Computed values

| Compound | Case | Method | Mean Born effective charge of aluminum at right angles to the c axis [e] | Mean transverse (Born) effective charge Z*_T of Al for displacement and polarization along c [e] | Mean Born effective charge of silicon at right angles to the c axis [e] | Mean transverse (Born) effective charge Z*_T of Si for displacement and polarization along c [e] | Mean Born effective charge of nitrogen at right angles to the c axis [e] | Mean transverse (Born) effective charge Z*_T of N for displacement and polarization along c [e] |
|---|---|---|---|---|---|---|---|---|
| wurtzite AlN with silicon substituted on 6.25% of cation sites and a compensating cation-vacancy concentration of 2.08% of cation sites | (0001) film, 0% epitaxial strain, one Al44Si3N48 SQS supercell | r2SCAN+rVV10 | 2.54 | 2.70 | 3.08 | 3.16 | -2.52 | -2.67 |